Q: What does r2SCAN give for TaNb2C in P63/mmc, #194?
A: The density is 10.29 g/cm³, the mean distance to the nearest neighbour is 2.397 Å, the lattice constant a is 3.071 Å, the lattice constant c is 14.97 Å and the mean distance from the Nb site to its 3 nearest neighbours is 2.184 Å.

Q: What does r2SCAN give for B2 VRu (ε_biax = +1.5% in the (110) plane)?
A: The density is 9.341 g/cm³, the mean distance to the nearest neighbour is 2.574 Å, the shortest distance from Ru to its first shell of neighbours is 2.574 Å, the longest distance from Ru to its first shell of neighbours is 2.625 Å and the strain normal to the (110) plane is -1.496 %.

Q: What does HSE06 give for Cd4BeSeTe4 in R3m, #160?
A: The density is 5.546 g/cm³, the mean distance to the nearest neighbour is 2.665 Å, the lattice constant a is 4.443 Å, the lattice constant c is 55.06 Å and the mean distance from the Be site to its 4 nearest neighbours is 2.595 Å.

Q: What does HSE06 give for Cs2HgSnSe4 in I-4, #82?
A: The density is 5.032 g/cm³, the mean distance to the nearest neighbour is 2.841 Å, the lattice constant a is 8.055 Å, the lattice constant c is 9.166 Å and the mean distance from the Sn site to its 4 nearest neighbours is 2.544 Å.

Q: What does r2SCAN+rVV10 give for NbWS4 in C2/m, #12?
A: The density is 6.011 g/cm³, the mean distance to the nearest neighbour is 2.433 Å, the lattice constant a is 13.21 Å, the lattice constant b is 3.288 Å, the lattice constant c is 5.706 Å and the β of the conventional cell is 115.5 °.

Task: estimate the r2SCAN result for ordered In0.75Al0.25Sb0.5As0.5 in C2, #5.
Answer: density 5.274 g/cm³, mean distance to the nearest neighbour 2.596 Å, lattice constant a 13.84 Å, lattice constant b 6.234 Å, lattice constant c 6.226 Å and β of the conventional cell 116.3 °

Q: What does PBEsol give for Na2MgSiTe4 in I-4?
A: The density is 3.839 g/cm³, the mean distance to the nearest neighbour is 2.713 Å, the lattice constant a is 7.430 Å, the lattice constant c is 9.540 Å and the mean distance from the Na site to its 4 nearest neighbours is 3.188 Å.

Q: What does PBEsol give for ScInN2 in Pmma?
A: The density is 5.598 g/cm³, the mean distance to the nearest neighbour is 2.128 Å, the lattice constant a is 4.620 Å, the lattice constant b is 3.729 Å, the lattice constant c is 6.466 Å and the mean distance from the In site to its 4 nearest neighbours is 2.217 Å.

Task: estimate the r2SCAN result for zinc-blende BeTe (+0.75% uniaxial deformation along [001]).
Answer: density 4.981 g/cm³, mean distance to the nearest neighbour 2.455 Å, shortest distance from Be to its first shell of neighbours 2.455 Å, longest distance from Be to its first shell of neighbours 2.455 Å and mean transverse strain -0.204 %
Measurements on unstrained BeTe (zincblende, F-43m) find a density of 5.09 g/cm³ (calculated density).

Q: What does r2SCAN give for Li4Rh4PbSi3 in I4mm, #107?
A: The density is 5.923 g/cm³, the mean distance to the nearest neighbour is 2.540 Å, the lattice constant a is 5.728 Å, the lattice constant c is 12.49 Å and the mean distance from the Li site to its first shell of neighbours is 2.906 Å.

Task: estimate the r2SCAN result for Zr3PdPt2Zn3In3 in Imm2, #44.
Answer: density 10.16 g/cm³, mean distance to the nearest neighbour 2.821 Å, lattice constant a 4.649 Å, lattice constant b 13.96 Å, lattice constant c 6.606 Å and mean distance from Pt to its 8 nearest neighbours 2.849 Å

Task: estimate the PBEsol result for CsK2Ag2H5 in C2/m.
Answer: density 3.965 g/cm³, mean distance to the nearest neighbour 2.292 Å, lattice constant a 12.10 Å, lattice constant b 3.272 Å, lattice constant c 10.01 Å and β of the conventional cell 114.1 °

Q: What does r2SCAN give for ordered Mg0.5Cd0.5S in P3m1, #156?
A: The density is 3.472 g/cm³, the mean distance to the nearest neighbour is 2.474 Å, the lattice constant a is 4.091 Å, the lattice constant c is 6.628 Å and the shortest distance from Cd to another atom is 2.531 Å.

Q: What does r2SCAN give for WTiSiGe3 in Cm?
A: The density is 8.807 g/cm³, the mean distance to the nearest neighbour is 2.663 Å, the lattice constant a is 8.895 Å, the lattice constant b is 3.287 Å, the lattice constant c is 6.644 Å and the β of the conventional cell is 112.0 °.

Task: estimate the r2SCAN result for Au2ZnSiO4 in I-4, #82.
Answer: density 8.707 g/cm³, mean distance to the nearest neighbour 1.869 Å, lattice constant a 5.000 Å, lattice constant c 8.412 Å and mean distance from the Au site to its 4 nearest neighbours 2.416 Å

Task: estimate the r2SCAN result for NbW in Amm2.
Answer: density 13.71 g/cm³, mean distance to the nearest neighbour 2.778 Å, lattice constant a 4.553 Å, lattice constant b 6.446 Å, lattice constant c 9.135 Å and mean distance from the Nb site to its 14 nearest neighbours 2.979 Å